Simulation summary

crystal & symmetry & system & functional & remark & surface energy [J/m2] \\
\hline
(010) LiP surface & P2_1/c & 9.8 Å thin film & HSEsol & doubtful: it includes the strain energy of another functional's geometry & 0.92 \\